Task: estimate the HSE06 (VASP, free layers: 2, layers: 4) result for O/Pt(1 ML)/Pd(111) (ε = +2%).
Answer: E_ads(O) from 1/2 to 1 ML 0.65 eV

Task: estimate the RPA (VASP, free layers: 3, layers: 6) result for oxygen on Hf(0001) at -2% strain.
Answer: E_ads(O) from 1/2 to 1 ML -5.10 eV